Relaxed structures from a DFT study of Ge on P's site in Ga3AlP4 (P-43m)

They can include metastable forms and reference structures, such as a clean host or a free molecule. Learned potentials proposed many of the starting structures, and made any amorphous part.

A periodic cell (Al6Ga18GeP23, charge -1), relaxed in r2SCAN:
48
Lattice="-5.4595 -5.4595 5.4595 -5.4595 5.4595 5.4595 -5.4595 0 -10.9189" pbc="T T T"
P -6.831 1.383 -6.826
Ga -8.187 -2.716 -5.458
Al -10.914 -0.006 -5.461
Al -5.453 0.011 -5.483
Ga -8.186 2.726 -5.454
Ge -9.564 -4.107 -4.11
P -12.294 -1.341 -4.082
P -6.802 -1.336 -4.108
P -9.552 1.365 -4.098
Ga -2.735 0.001 -2.753
Ga -10.905 -2.716 -2.731
Ga -5.476 -2.721 -2.728
Ga -13.65 0.016 -2.715
Ga -8.189 -0.006 -2.733
Ga -10.91 2.728 -2.735
Ga -5.446 2.717 -2.742
P -4.09 -1.368 -1.373
P -12.27 1.383 -1.368
P -6.821 1.363 -1.368
P -9.54 4.074 -1.351
P -9.563 -1.333 -1.344
Ga -8.183 -2.716 -0.014
Al -10.93 0.012 0.017
Al -5.454 -0.003 -0.013
Ga -8.201 2.708 0.009
P -9.544 -4.093 1.341
P -4.083 1.363 1.333
P -12.272 -1.378 1.38
P -6.82 -1.356 1.363
P -9.562 1.362 1.389
P -6.825 4.076 1.361
Ga -5.456 -2.714 2.74
Ga -13.648 0.002 2.736
Ga -8.189 -0.003 2.736
Ga -2.715 0.016 2.709
Ga -5.445 2.708 2.71
P -6.84 -4.101 4.068
P -9.554 -1.368 4.096
P -4.074 -1.335 4.073
P -12.265 1.358 4.115
P -6.821 1.363 4.093
P -4.096 4.067 4.071
Al -5.486 5.423 5.42
Ga -8.168 -2.719 5.455
Al -10.916 -0.004 5.472
Ga -8.204 2.712 5.465
P -9.568 1.361 6.838
P -6.838 4.071 6.809

A periodic cell (Al6Ga18GeP23, charge +1), relaxed in r2SCAN with forces of up to 0.16 eV/Å left:
48
Lattice="-5.4595 -5.4595 5.4595 -5.4595 5.4595 5.4595 -5.4595 0 -10.9189" pbc="T T T"
P -6.828 -1.367 -9.544
Ga -8.183 0.001 -8.184
P -6.866 1.364 -6.789
Ga -7.981 -2.603 -5.61
Al -5.453 0.015 -5.484
Al -10.941 0.004 -5.42
Ga -8.211 2.745 -5.434
P -4.092 1.349 -4.107
P -9.555 1.362 -4.088
Ge -9.688 -4.208 -3.984
P -6.807 -1.365 -4.045
Ga -2.736 -0.016 -2.765
Ga -10.962 -2.671 -2.668
Ga -8.208 0.016 -2.71
Ga -5.429 2.705 -2.723
Ga -10.888 2.75 -2.748
P -4.075 -1.351 -1.362
P -12.243 1.322 -1.376
P -6.815 1.361 -1.37
P -9.535 4.143 -1.406
P -9.547 -1.345 -1.334
Ga -8.189 -2.73 0.004
Al -10.877 0.003 0.046
Al -5.467 -0.017 -0.005
Ga -8.159 2.747 -0.017
P -12.234 -1.399 1.366
P -6.831 -1.363 1.369
P -4.098 1.331 1.357
P -9.523 1.393 1.366
P -6.803 4.092 1.361
Ga -5.486 -2.748 2.713
Ga -13.465 0.036 2.732
Ga -8.181 0.002 2.74
Ga -5.459 2.694 2.707
Ga -10.866 2.722 2.758
P -6.876 -4.091 4.051
P -9.542 -1.374 4.098
P -4.139 -1.399 4.129
P -6.813 1.359 4.101
P -4.099 4.055 4.058
P -12.216 1.389 4.153
Al -5.518 5.416 5.325
Ga -8.185 2.727 5.445
Ga -8.19 -2.739 5.473
Al -10.877 -0.01 5.484
P -6.854 -1.356 6.845
P -9.54 1.39 6.834
Ga -8.22 0.003 8.185

A periodic cell (Al6Ga18GeP23, charge +1, atomic moments summing to 1.1 μB), relaxed in r2SCAN with forces of up to 0.17 eV/Å left:
48
Lattice="-5.4595 -5.4595 5.4595 -5.4595 5.4595 5.4595 -5.4595 0 -10.9189" pbc="T T T"
P -9.552 -1.378 -6.818
P -6.876 1.361 -6.781
Ga -8.08 -2.727 -5.535
Al -5.453 0.018 -5.46
Al -10.917 -0.014 -5.449
Ga -8.219 2.73 -5.435
Ge -9.55 -4.042 -4.076
P -6.804 -1.361 -4.097
P -9.554 1.353 -4.097
Ga -10.889 2.73 -2.759
Ga -11.02 -2.726 -2.673
Ga -8.193 -0.013 -2.742
Ga -2.735 -0.009 -2.744
Ga -5.446 2.714 -2.728
P -6.8 -4.064 -1.353
P -9.555 -1.372 -1.372
P -4.087 -1.356 -1.361
P -12.232 1.354 -1.412
P -6.832 1.36 -1.381
P -9.56 4.102 -1.368
Ga -8.189 -2.717 0.001
Al -10.899 0.007 -0.005
Al -5.464 0.005 -0.006
Ga -8.177 2.722 0.001
P -12.254 -1.382 1.342
P -9.541 -4.089 1.356
P -6.825 -1.355 1.361
P -1.386 -1.372 1.388
P -9.551 1.369 1.366
P -4.095 1.364 1.356
P -6.818 4.097 1.361
Ga -5.46 -2.715 2.719
Ga -8.185 0.007 2.727
Ga -2.744 0.012 2.733
Ga -10.893 2.745 2.727
Ga -5.465 2.718 2.719
Ga -13.531 -0.074 2.795
P -6.847 -4.063 4.074
P -9.555 -1.36 4.083
P -6.813 1.361 4.101
Al -5.567 5.383 5.369
Ga -8.206 -2.715 5.462
Al -10.906 -0.005 5.461
Ga -8.191 2.72 5.45
P -6.85 -1.354 6.828
P -9.565 1.38 6.822
Ga -8.201 0.021 8.177
P -9.544 -1.362 9.545

A periodic cell (Al6Ga18GeP23, charge +3), relaxed in r2SCAN with forces of up to 0.11 eV/Å left:
48
Lattice="-5.4595 -5.4595 5.4595 -5.4595 5.4595 5.4595 -5.4595 0 -10.9189" pbc="T T T"
P -6.766 -1.24 -9.471
P -6.974 1.389 -6.674
Ga -7.937 -2.455 -5.715
Al -10.932 0.011 -5.428
Al -5.496 0.087 -5.412
Ga -8.285 2.754 -5.368
P -12.26 -1.393 -4.081
P -6.815 -1.346 -4.051
P -9.595 1.369 -4.052
Ge -10.035 -4.747 -3.562
Ga -2.708 -0.005 -2.759
Ga -8.227 0.012 -2.716
Ga -10.921 2.72 -2.723
Ga -11.074 -2.753 -2.562
P -6.776 -4.049 -1.35
P -9.556 -1.389 -1.37
P -4.076 -1.327 -1.388
P -12.279 1.344 -1.359
P -6.822 1.376 -1.403
P -9.626 4.234 -1.437
Ga -8.187 -2.707 0.008
Al -10.865 0.016 -0.005
Al -5.466 0.005 -0.023
Ga -8.095 2.761 -0.008
P -12.178 -1.441 1.315
P -6.808 -1.353 1.346
P -9.529 1.416 1.33
P -4.09 1.365 1.307
P -6.771 4.136 1.35
P -9.502 -4.093 1.36
Ga -10.842 -2.769 2.743
Ga -5.453 -2.725 2.689
Ga -8.163 0.024 2.701
Ga -10.864 2.74 2.716
Ga -5.446 2.687 2.665
Ga -13.272 -0.2 2.848
Ga -2.78 0.094 2.765
P -6.818 -4.053 4.073
P -9.522 -1.342 4.075
P -4.143 -1.343 4.08
P -6.79 1.381 4.086
Al -5.563 5.261 5.153
Ga -8.181 2.745 5.386
Ga -8.184 -2.702 5.459
Al -10.836 0.027 5.462
P -9.496 1.412 6.833
Ga -8.163 0.001 8.15
P -9.501 -1.429 9.462

A periodic cell (Al6Ga18GeP23, charge +3, atomic moments summing to 1.1 μB), relaxed in r2SCAN with forces of up to 0.11 eV/Å left:
48
Lattice="-5.4595 -5.4595 5.4595 -5.4595 5.4595 5.4595 -5.4595 0 -10.9189" pbc="T T T"
P -6.838 -1.374 -9.517
P -6.854 1.339 -6.799
Ga -7.936 -2.496 -5.705
Al -10.928 0.023 -5.448
Al -5.437 0.022 -5.447
Ga -8.209 2.75 -5.429
P -6.809 -1.365 -4.052
P -9.54 1.355 -4.103
Ge -9.768 -4.339 -3.843
Ga -2.74 -0.02 -2.754
Ga -10.875 2.726 -2.764
Ga -8.186 0.031 -2.725
Ga -5.413 2.707 -2.707
Ga -11.071 -2.564 -2.579
P -4.081 -1.351 -1.369
P -12.245 1.338 -1.384
P -6.807 1.371 -1.377
P -9.566 4.099 -1.366
P -6.771 -4.069 -1.331
P -9.513 -1.351 -1.347
Ga -8.175 -2.737 0.017
Al -10.875 0.024 0.028
Al -5.463 -0.011 -0.008
Ga -8.124 2.723 0.016
P -12.222 -1.393 1.346
P -9.535 -4.092 1.363
P -6.818 -1.362 1.359
P -9.52 1.385 1.37
P -4.105 1.365 1.35
P -6.8 4.112 1.369
Ga -5.473 -2.743 2.693
Ga -8.171 -0.007 2.727
Ga -2.752 0.021 2.712
Ga -10.864 2.72 2.738
Ga -5.471 2.706 2.708
Ga -13.422 -0.127 2.865
P -6.856 -4.067 4.057
P -9.54 -1.358 4.093
P -4.145 -1.371 4.091
P -6.814 1.368 4.091
Al -5.619 5.318 5.268
Ga -8.195 2.715 5.42
Ga -8.208 -2.736 5.459
Al -10.873 -0.009 5.48
P -6.849 -1.347 6.809
P -9.538 1.388 6.825
Ga -8.207 0.027 8.177
P -9.524 -1.381 9.524

A periodic cell (Al6Ga18GeP23, atomic moments summing to 0.5 μB), relaxed in r2SCAN with forces of up to 0.13 eV/Å left:
48
Lattice="-5.4595 -5.4595 5.4595 -5.4595 5.4595 5.4595 -5.4595 0 -10.9189" pbc="T T T"
Ga -8.182 0.03 -8.195
P -6.835 1.371 -6.805
Ga -8.164 -2.702 -5.518
Al -10.908 0.001 -5.459
Al -5.435 0.008 -5.465
Ga -8.176 2.717 -5.433
Ge -9.487 -4.045 -4.053
P -6.802 -1.35 -4.109
P -9.541 1.356 -4.093
P -12.287 4.079 -4.067
Ga -10.985 -2.714 -2.732
Ga -5.462 -2.725 -2.73
Ga -13.644 0.033 -2.722
Ga -8.178 -0.014 -2.733
Ga -2.719 -0.009 -2.732
Ga -10.881 2.717 -2.726
Ga -5.432 2.701 -2.73
P -14.983 -1.366 -1.357
P -9.559 -1.362 -1.367
P -4.086 -1.368 -1.362
P -12.25 1.373 -1.38
P -6.814 1.354 -1.363
P -9.534 4.059 -1.329
Ga -8.179 -2.726 -0.017
Al -10.916 0.001 0.012
Al -5.449 0 0.002
Ga -8.18 2.7 0.025
P -4.081 1.377 1.35
P -9.523 -4.097 1.356
P -12.243 -1.399 1.374
P -6.823 -1.359 1.359
P -9.554 1.356 1.386
P -6.81 4.087 1.373
Ga -5.448 -2.706 2.726
Ga -13.628 -0.079 2.743
Ga -8.183 -0.003 2.737
Ga -5.447 2.725 2.732
P -6.819 -4.071 4.093
P -9.552 -1.365 4.091
P -4.081 -1.329 4.066
P -12.276 1.354 4.093
P -6.816 1.37 4.1
Al -5.524 5.392 5.414
Ga -8.187 -2.706 5.461
Al -10.913 -0.004 5.462
Ga -8.19 2.721 5.466
P -6.849 -1.326 6.825
P -9.569 1.367 6.83

A periodic cell (Al6Ga18GeP23, charge +2, atomic moments summing to 1.7 μB), relaxed in r2SCAN with forces of up to 0.19 eV/Å left:
48
Lattice="-5.4595 -5.4595 5.4595 -5.4595 5.4595 5.4595 -5.4595 0 -10.9189" pbc="T T T"
P -6.844 -1.388 -9.525
P -6.839 1.345 -6.807
Ga -8.067 -2.625 -5.567
Al -10.914 0.012 -5.456
Al -5.436 0.016 -5.453
Ga -8.2 2.726 -5.439
Ge -9.543 -4.092 -4.082
P -6.8 -1.356 -4.069
P -9.544 1.355 -4.094
Ga -8.175 0.019 -2.729
Ga -2.734 -0.018 -2.742
Ga -10.886 2.725 -2.747
Ga -5.434 2.716 -2.713
Ga -11.027 -2.624 -2.624
P -14.988 -1.379 -1.379
P -9.514 -1.359 -1.353
P -4.082 -1.361 -1.361
P -12.254 1.35 -1.38
P -6.812 1.368 -1.366
P -6.792 -4.072 -1.344
P -9.561 4.08 -1.348
Ga -8.172 -2.733 0.021
Al -10.896 0.013 0.014
Al -5.458 -0.008 -0.004
Ga -8.159 2.715 0.016
P -12.25 -1.384 1.349
P -9.538 -4.09 1.368
P -6.815 -1.361 1.367
P -9.531 1.364 1.376
P -4.097 1.364 1.357
P -6.813 4.099 1.369
Ga -5.458 -2.733 2.712
Ga -8.173 -0.007 2.734
Ga -2.736 0.014 2.716
Ga -10.881 2.726 2.731
Ga -5.47 2.712 2.717
Ga -13.524 -0.097 2.835
P -6.843 -4.07 4.074
P -9.545 -1.36 4.092
P -4.114 -1.36 4.084
P -6.817 1.365 4.098
Al -5.579 5.351 5.347
Ga -8.192 2.713 5.444
Ga -8.207 -2.732 5.46
Al -10.897 -0.016 5.472
P -6.84 -1.351 6.806
P -9.554 1.371 6.822
Ga -8.2 0.021 8.187

A periodic cell (Al12Ga36GeP47, charge -1), relaxed in r2SCAN:
96
Lattice="5.4595 10.9189 5.4595 5.4595 5.4595 -10.9189 -5.4595 10.9189 -5.4595" pbc="T T T"
Ga 0.002 13.666 -13.644
Ga 2.732 16.386 -13.644
P 1.38 15.007 -12.268
Ga 2.745 8.195 -10.916
Al 0.007 10.924 -10.918
Ga 2.73 13.643 -10.915
Al 0 16.38 -10.931
Ga 2.731 19.115 -10.93
P 1.366 12.291 -9.559
P -1.361 15.023 -9.557
P 4.097 15.02 -9.554
P 1.364 17.749 -9.561
P 4.094 20.482 -9.555
P 4.08 9.575 -9.537
Ga 2.743 5.47 -8.183
Ga 0.002 8.194 -8.188
Ga 5.461 8.197 -8.181
Ga -2.724 10.928 -8.177
Ga 2.72 10.93 -8.192
Ga 0.005 13.648 -8.202
Ga 5.46 13.65 -8.189
Ga 2.732 16.387 -8.191
Ga 5.462 19.115 -8.19
Ga 2.731 21.846 -8.187
P 4.082 6.844 -6.803
P 1.364 9.563 -6.822
P 6.815 9.583 -6.804
P -1.344 12.303 -6.837
P 4.095 12.289 -6.819
P 1.368 15.018 -6.832
P 6.823 15.018 -6.825
P 4.103 17.748 -6.822
P 1.367 20.48 -6.823
P 6.827 20.477 -6.824
P 4.098 23.207 -6.821
Ga 2.73 2.734 -5.457
Al 0.001 5.464 -5.453
Ga -2.725 8.206 -5.457
Ga 2.717 8.189 -5.453
Al -0.012 10.92 -5.46
Ga 8.178 13.639 -5.453
Ga -2.722 13.657 -5.459
Ga 2.728 13.653 -5.457
Al 0.013 16.385 -5.462
Al 5.467 16.383 -5.455
Ga 2.738 19.116 -5.458
Al 5.457 10.925 -5.446
P 1.36 6.832 -4.094
P -1.349 9.549 -4.08
P 4.087 9.559 -4.091
Ge -4.107 12.282 -4.108
P 1.357 12.291 -4.096
P 6.81 12.287 -4.085
P -1.345 15.042 -4.104
P 4.096 15.02 -4.093
P 9.53 14.999 -4.102
P 1.375 17.747 -4.11
P 6.828 17.75 -4.095
P 4.098 20.484 -4.096
Ga 0.005 2.735 -2.714
Ga -2.728 5.468 -2.728
Ga 2.729 5.471 -2.74
Ga 0.004 8.184 -2.73
Ga 5.462 8.193 -2.731
Ga 2.727 10.928 -2.728
Ga -0.011 13.656 -2.728
Ga 5.461 13.656 -2.721
Ga -2.728 16.374 -2.728
Ga 2.732 16.386 -2.729
Ga 0.005 19.098 -2.741
P 1.382 4.118 -1.38
P -1.357 6.825 -1.358
P 4.1 6.83 -1.365
P 1.365 9.56 -1.364
P 4.096 12.29 -1.358
P 1.365 15.023 -1.367
P 6.823 15.025 -1.362
P -1.363 17.745 -1.363
P 4.098 17.748 -1.362
P 1.358 20.457 -1.39
P -1.347 12.283 -1.347
Al 0.001 5.444 0.001
Ga 2.729 8.191 0.001
Al 0.004 10.928 0.004
Al 5.463 10.923 0.006
Ga 2.728 13.656 0.003
Al 0.005 16.385 0.004
P 1.362 6.824 1.361
P 4.094 9.559 1.364
P 1.361 12.291 1.36
P 6.824 12.289 1.367
P 4.096 15.017 1.368
P 1.365 17.756 1.365
Ga 2.723 10.932 2.724
P 4.083 12.277 4.081
Al 5.437 10.89 5.436

A periodic cell (Al12Ga36GeP47, charge +1, atomic moments summing to 1.2 μB), relaxed in r2SCAN with forces of up to 0.11 eV/Å left:
96
Lattice="5.4595 10.9189 5.4595 5.4595 5.4595 -10.9189 -5.4595 10.9189 -5.4595" pbc="T T T"
Ga 0.013 13.651 -13.645
P 1.378 14.994 -12.263
Ga 2.738 13.639 -10.909
Al 0.016 16.374 -10.918
Ga 2.735 19.099 -10.917
P 4.074 9.572 -9.553
P 1.36 12.277 -9.556
P -1.365 15.011 -9.556
P 1.367 17.741 -9.55
P 4.091 20.474 -9.555
P 4.096 15.008 -9.548
Ga -0.002 8.19 -8.187
Ga 5.387 8.229 -8.16
Ga 2.713 10.935 -8.178
Ga 8.186 10.922 -8.189
Ga 5.461 13.649 -8.187
Ga 0.013 13.661 -8.2
Ga 2.736 16.378 -8.187
Ga 0.003 19.104 -8.188
Ga 5.456 19.111 -8.189
Ga 2.734 21.838 -8.186
P 4.079 6.811 -6.806
P 1.364 9.553 -6.823
P 6.83 9.55 -6.822
P -1.346 12.271 -6.84
P 4.102 12.28 -6.823
P 1.37 15.008 -6.822
P 6.827 15.014 -6.82
P 4.097 17.742 -6.823
P 1.364 20.471 -6.827
P 6.822 20.476 -6.827
P 4.097 23.205 -6.825
Al 5.455 10.919 -5.452
Ga 2.733 13.645 -5.456
Ga 8.183 13.641 -5.462
Ga -2.692 13.692 -5.534
Al 0.009 16.378 -5.462
Al 5.456 16.376 -5.458
Ga 2.733 19.11 -5.465
Ga 8.177 19.113 -5.457
Al 5.455 21.835 -5.464
Ga -2.724 8.19 -5.445
Ga 2.72 8.199 -5.449
Al 0.004 10.915 -5.445
P 1.366 6.814 -4.098
P -1.339 9.532 -4.081
P 4.097 9.549 -4.092
Ge -4.07 12.269 -4.07
P 1.37 12.281 -4.092
P 6.825 12.281 -4.09
P -1.362 15.01 -4.086
P 4.093 15.012 -4.095
P 9.55 15.012 -4.085
P 1.371 17.742 -4.096
P 6.82 17.744 -4.097
P 4.093 20.47 -4.095
Ga -2.729 5.46 -2.729
Ga 2.746 5.473 -2.744
Ga 0.015 8.177 -2.72
Ga -2.677 10.901 -2.685
Ga 2.734 10.92 -2.724
Ga 0.004 13.638 -2.723
Ga 5.454 13.649 -2.727
Ga 2.731 16.378 -2.726
Ga 8.178 16.381 -2.729
Ga -0.002 19.101 -2.734
Ga 2.729 21.842 -2.741
P 1.366 4.11 -1.383
P -1.359 6.815 -1.36
P 4.098 6.821 -1.356
P 1.374 9.549 -1.362
P 4.098 12.283 -1.361
P 1.364 15.014 -1.368
P 6.822 15.011 -1.367
P -1.36 17.742 -1.36
P 4.095 17.745 -1.365
P 1.377 20.472 -1.368
P -1.327 12.276 -1.327
Al 0.004 5.461 0.004
Ga 2.733 8.189 0.004
Al 0.021 10.908 0.021
Al 5.462 10.916 -0.002
Ga 8.191 13.649 -0.004
Ga 2.73 13.652 -0.001
Al 0.002 16.374 0.003
Al 5.456 16.376 -0.004
P 1.368 6.824 1.368
P 4.1 9.554 1.369
P 1.366 12.292 1.366
P 6.822 12.286 1.36
P 4.094 15.016 1.362
P 1.365 17.743 1.365
Ga 2.714 10.916 2.715
Ga 5.462 13.653 2.72
P 4.066 12.3 4.067
Al 5.381 10.893 5.381

A periodic cell (Al12Ga36GeP47, atomic moments summing to 0.6 μB), relaxed in r2SCAN with forces of up to 0.17 eV/Å left:
96
Lattice="5.4595 10.9189 5.4595 5.4595 5.4595 -10.9189 -5.4595 10.9189 -5.4595" pbc="T T T"
Ga 0.003 13.654 -13.645
Ga 2.756 16.373 -13.608
P 1.378 14.992 -12.262
P 4.098 23.209 -12.279
Al -0.004 10.924 -10.919
Ga 2.736 13.638 -10.909
Al 0.015 16.37 -10.919
Ga 2.734 19.101 -10.919
P 4.075 9.569 -9.564
P 1.362 12.282 -9.551
P -1.362 15.018 -9.56
P 4.105 15.01 -9.552
P 1.368 17.744 -9.55
P 4.092 20.478 -9.558
Ga -0.004 8.191 -8.188
Ga 5.396 8.225 -8.168
Ga -2.737 10.933 -8.173
Ga 2.717 10.931 -8.179
Ga 0.004 13.659 -8.188
Ga 5.466 13.652 -8.183
Ga 2.742 16.378 -8.19
Ga 8.177 16.383 -8.198
Ga 0.004 19.11 -8.186
Ga 5.458 19.115 -8.192
Ga 2.732 21.839 -8.188
P 4.088 6.809 -6.826
P 1.359 9.558 -6.823
P 6.838 9.553 -6.835
P -1.356 12.301 -6.823
P 4.101 12.282 -6.824
P 1.375 15.022 -6.826
P 6.827 15.015 -6.82
P 4.099 17.75 -6.824
P 9.528 17.748 -6.848
P 1.368 20.478 -6.823
P 6.818 20.483 -6.828
P 4.093 23.206 -6.823
Ga 2.73 2.73 -5.459
Ga -2.732 8.205 -5.452
Ga 2.723 8.196 -5.461
Al 5.453 10.909 -5.462
Ga 8.165 13.624 -5.455
Ga -2.709 13.704 -5.452
Ga 2.732 13.652 -5.459
Al 10.827 16.349 -5.477
Al 0.027 16.4 -5.456
Al 5.458 16.379 -5.46
Ga 2.745 19.125 -5.457
Ga 8.178 19.11 -5.468
Al -0.004 10.927 -5.449
P 1.369 6.82 -4.109
P -1.343 9.54 -4.085
P 4.096 9.549 -4.098
Ge -4.064 12.249 -4.123
P 1.376 12.284 -4.092
P 6.807 12.267 -4.092
P 4.097 15.014 -4.094
P 9.514 14.978 -4.091
P -1.325 15.052 -4.093
P 6.819 17.748 -4.097
P 1.388 17.761 -4.097
P 4.095 20.49 -4.083
Ga 0.003 2.736 -2.725
Ga -2.731 5.467 -2.731
Ga 2.738 5.47 -2.738
Ga 0.014 8.181 -2.729
Ga 2.735 10.914 -2.722
Ga 5.455 13.648 -2.725
Ga 0.003 13.651 -2.73
Ga -2.72 16.388 -2.736
Ga 2.732 16.383 -2.727
Ga 8.174 16.367 -2.736
Ga 0.002 19.105 -2.73
P 1.376 4.119 -1.385
P -1.359 6.821 -1.364
P 4.105 6.827 -1.362
P 1.375 9.547 -1.358
P 4.096 12.283 -1.36
P 1.367 15.02 -1.367
P 6.816 15.014 -1.362
P 4.092 17.751 -1.364
P 1.358 20.478 -1.364
P -1.334 12.28 -1.343
Al 0.011 5.46 -0.005
Ga 2.744 8.188 0.006
Al 0.018 10.916 0.01
Al 5.463 10.919 0.005
Ga 2.732 13.656 -0.001
Al 0.003 16.384 0.002
Al 5.449 16.379 -0.002
P 1.366 6.828 1.364
P 4.099 9.559 1.372
P 1.365 12.292 1.362
P 6.823 12.29 1.366
P 4.091 15.018 1.368
P 1.363 17.752 1.362

A periodic cell (Al6Ga18GeP23, charge +2, net moment 3 μB), relaxed in HSE06:
48
Lattice="-5.4595 -5.4595 5.4595 -5.4595 5.4595 5.4595 -5.4595 0 -10.9189" pbc="T T T"
P -6.842 -1.387 -9.526
P -6.84 1.342 -6.806
Ga -8.027 -2.574 -5.614
Al -10.914 0.015 -5.456
Al -5.427 0.024 -5.45
Ga -8.203 2.722 -5.437
Ge -9.537 -4.089 -4.082
P -6.794 -1.347 -4.073
P -9.546 1.352 -4.094
Ga -10.887 2.722 -2.753
Ga -8.178 0.019 -2.73
Ga -2.734 -0.021 -2.743
Ga -5.429 2.71 -2.711
Ga -11.068 -2.572 -2.576
P -14.986 -1.384 -1.381
P -4.086 -1.364 -1.362
P -12.253 1.346 -1.382
P -6.815 1.366 -1.368
P -6.791 -4.074 -1.343
P -9.518 -1.346 -1.341
P -9.567 4.072 -1.342
Ga -8.174 -2.734 0.022
Al -10.895 0.025 0.027
Al -5.462 -0.01 -0.009
Ga -8.16 2.706 0.021
P -12.248 -1.389 1.344
P -4.103 1.364 1.346
P -9.533 -4.091 1.368
P -6.815 -1.364 1.364
P -9.53 1.361 1.386
P -6.813 4.094 1.365
Ga -5.459 -2.733 2.71
Ga -8.17 -0.011 2.74
Ga -2.74 0.025 2.702
Ga -10.882 2.726 2.73
Ga -5.47 2.708 2.713
Ga -13.484 -0.15 2.882
P -6.839 -4.072 4.075
P -9.547 -1.363 4.095
P -4.114 -1.349 4.076
P -6.814 1.364 4.099
Al -5.607 5.314 5.313
Ga -8.196 2.712 5.443
Ga -8.208 -2.734 5.458
Al -10.896 -0.017 5.475
P -6.842 -1.346 6.804
P -9.557 1.372 6.822
Ga -8.208 0.025 8.183

A periodic cell (Al6Ga18GeP23, charge +1, net moment 2 μB), relaxed in HSE06:
48
Lattice="-5.4595 -5.4595 5.4595 -5.4595 5.4595 5.4595 -5.4595 0 -10.9189" pbc="T T T"
P -6.843 -1.374 -9.531
P -6.879 1.355 -6.781
Ga -8.06 -2.709 -5.555
Al -5.459 0.019 -5.46
Ga -8.217 2.726 -5.437
Ge -9.551 -4.015 -4.066
P -6.803 -1.36 -4.091
P -9.556 1.351 -4.099
Ga -10.891 2.726 -2.759
Ga -11.043 -2.705 -2.657
Ga -8.19 -0.006 -2.736
Ga -2.733 -0.006 -2.743
Ga -5.441 2.714 -2.724
P -6.802 -4.062 -1.355
P -15.002 -1.364 -1.374
P -9.549 -1.372 -1.369
P -4.086 -1.355 -1.363
P -12.228 1.346 -1.412
P -6.82 1.36 -1.375
P -9.568 4.103 -1.369
Ga -8.189 -2.719 0.007
Al -10.892 0.006 -0.007
Al -5.458 0.005 -0.004
Ga -8.172 2.724 -0.005
P -12.244 -1.39 1.333
P -9.545 -4.094 1.355
P -6.822 -1.351 1.358
P -9.547 1.371 1.36
P -4.098 1.364 1.363
P -6.82 4.099 1.36
Ga -5.462 -2.718 2.713
Ga -8.188 0.004 2.726
Ga -2.748 0.006 2.735
Ga -10.889 2.743 2.725
Ga -5.471 2.72 2.721
Ga -13.505 -0.101 2.809
P -6.84 -4.062 4.079
P -9.558 -1.356 4.091
P -4.106 -1.378 4.103
P -6.822 1.362 4.097
Ga -8.194 2.721 5.449
Al -5.578 5.365 5.355
Ga -8.211 -2.718 5.461
Al -10.911 -0.004 5.463
Al -5.466 -0.006 5.466
P -6.855 -1.351 6.819
P -9.564 1.375 6.82
Ga -8.2 0.02 8.176

A periodic cell (Al6Ga18GeP23, net moment 1 μB), relaxed in HSE06:
48
Lattice="-5.4595 -5.4595 5.4595 -5.4595 5.4595 5.4595 -5.4595 0 -10.9189" pbc="T T T"
P -6.837 1.365 -6.802
Ga -8.151 -2.694 -5.529
Al -10.908 0.003 -5.456
Al -5.437 0.005 -5.463
Ga -8.177 2.718 -5.435
P -6.801 -1.352 -4.103
P -9.543 1.359 -4.092
P -12.287 4.082 -4.07
Ge -9.478 -4.036 -4.039
Ga -10.997 -2.705 -2.718
Ga -13.646 0.029 -2.727
Ga -8.178 -0.01 -2.732
Ga -2.718 -0.01 -2.734
Ga -10.886 2.718 -2.724
Ga -5.431 2.705 -2.726
P -14.986 -1.364 -1.355
P -9.552 -1.365 -1.366
P -4.089 -1.362 -1.361
P -12.251 1.366 -1.383
P -6.812 1.355 -1.362
P -9.537 4.061 -1.332
Ga -8.18 -2.731 -0.01
Al -10.912 -0.002 0.006
Al -5.451 0.002 0.003
Ga -8.179 2.704 0.019
P -9.529 -4.101 1.36
P -12.238 -1.402 1.368
P -6.822 -1.357 1.359
P -9.551 1.353 1.376
P -4.086 1.374 1.357
P -6.808 4.089 1.368
Ga -5.451 -2.71 2.721
Ga -8.186 -0.003 2.735
Ga -2.727 0.024 2.728
Ga -10.914 2.73 2.728
Ga -5.451 2.728 2.733
Ga -13.611 -0.088 2.751
P -6.823 -4.07 4.093
P -9.551 -1.362 4.098
P -4.09 -1.334 4.068
P -12.272 1.359 4.096
P -6.813 1.365 4.099
Al -5.535 5.388 5.401
Ga -8.192 -2.71 5.466
Al -10.912 0.002 5.463
Ga -8.187 2.723 5.458
P -6.849 -1.328 6.821
P -9.562 1.371 6.827

A periodic cell (Al6Ga18GeP23, charge -1), relaxed in HSE06:
48
Lattice="-5.4595 -5.4595 5.4595 -5.4595 5.4595 5.4595 -5.4595 0 -10.9189" pbc="T T T"
P -6.831 1.383 -6.826
Ga -8.187 -2.716 -5.458
Al -10.914 -0.006 -5.461
Al -5.453 0.011 -5.483
Ga -8.186 2.726 -5.454
Ge -9.564 -4.107 -4.11
P -12.294 -1.341 -4.082
P -6.802 -1.336 -4.108
P -9.552 1.365 -4.098
Ga -2.735 0.001 -2.753
Ga -10.905 -2.716 -2.731
Ga -5.476 -2.721 -2.728
Ga -13.65 0.016 -2.715
Ga -8.189 -0.006 -2.733
Ga -10.91 2.728 -2.735
Ga -5.446 2.717 -2.742
P -4.09 -1.368 -1.373
P -12.27 1.383 -1.368
P -6.821 1.363 -1.368
P -9.54 4.074 -1.351
P -9.563 -1.333 -1.344
Ga -8.183 -2.716 -0.014
Al -10.93 0.012 0.017
Al -5.454 -0.003 -0.013
Ga -8.201 2.708 0.009
P -9.544 -4.093 1.341
P -4.083 1.363 1.333
P -12.272 -1.378 1.38
P -6.82 -1.356 1.363
P -9.562 1.362 1.389
P -6.825 4.076 1.361
Ga -5.456 -2.714 2.74
Ga -13.648 0.002 2.736
Ga -8.189 -0.003 2.736
Ga -2.715 0.016 2.709
Ga -5.445 2.708 2.71
P -6.84 -4.101 4.068
P -9.554 -1.368 4.096
P -4.074 -1.335 4.073
P -12.265 1.358 4.115
P -6.821 1.363 4.093
P -4.096 4.067 4.071
Al -5.486 5.423 5.42
Ga -8.168 -2.719 5.455
Al -10.916 -0.004 5.472
Ga -8.204 2.712 5.465
P -9.568 1.361 6.838
P -6.838 4.071 6.809
